Simulation summary

ZnInGeAs3 (space group I-42d, tetragonal) | r²SCAN+rVV10 | bulk elastic modulus 67 GPa